V_O+H complex in a-GaSnO with Ga:Sn = 1:1
functional: HISS
remark: a learned potential made the glass; not checked against measurements
standard deviation over sites of the reaction energy per H of filling the vacancy from H2 gas (charge 0 when empty and +1 when filled, Fermi level at the conduction band minimum): 0.61 eV
standard deviation over sites of the reaction energy per H of filling the vacancy from H2 gas (charge +2 when empty and +1 when filled, Fermi level at the conduction band minimum): 0.71 eV

an O vacancy holding one H in amorphous SnO2
functional: HISS
remark: a learned potential made the glass; not checked against measurements
standard deviation over sites of the reaction energy per H of filling the vacancy from H2 gas (charge 0 when empty and +1 when filled, Fermi level at the conduction band minimum): 0.92 eV
standard deviation over sites of the reaction energy per H of filling the vacancy from H2 gas (charge +2 when empty and +1 when filled, Fermi level at the conduction band minimum): 0.70 eV